First-principles data

When CdHgCl2Br2 (space group Pm) is calculated with DFT-r2SCAN (remark: doubtful: it includes the strain energy of another functional's geometry), the energy relative to the P21/m order with 0% unlike pairs is 0.406 meV/atom.